Computed values

Task: estimate the PBEsol result for AgBC4P3N in R3m.
Answer: direction-averaged optical dielectric constant 3.572, long-wavelength refractive index n∞ averaged over polarisation directions 1.890 and extraordinary minus ordinary refractive index -0.235

Q: What does r2SCAN give for a substitutional platinum impurity at the nickel site (Pt_Ni) (site 1 of 3) in rhombohedral intermetallic MnFe3Ni3 in R3m (dopant: Pt, 16.7%)?
A: The density of electronic states g(E) within roughly 0.4 eV on either side of the Fermi level is 0.857 states/eV per atom, the spin polarization P close to the Fermi level is -62.45 %, the M_tot per cell is 28.2 μ_B and the maximum atom-resolved spin moment is 3.452 μ_B.